DFT results

Compound & Space group & System & experimental value & Theory & Calculated minimum direct band gap [eV] \\
\hline
ScGaAl$_{2}$N$_{4}$ & Cm & -3% uniaxial strain parallel to [001] & - & r²SCAN & 3.938 \\
TiF2 & R3m & - & - & HLE17 & 1.353 \\
rock-salt SrS & Fm-3m & +0.8% uniaxial strain along [111] & unstrained SrS (NaCl type, Fm-3m): smallest direct gap = 4.83 eV (single crystal, 2 K, direct gap at X point) & DD-r2SCANH & 4.678 \\
GaAl$_{5}$P$_{6}$ & P$\bar{4}$m2 & pressure: 3 GPa & - & HSE & 2.224 \\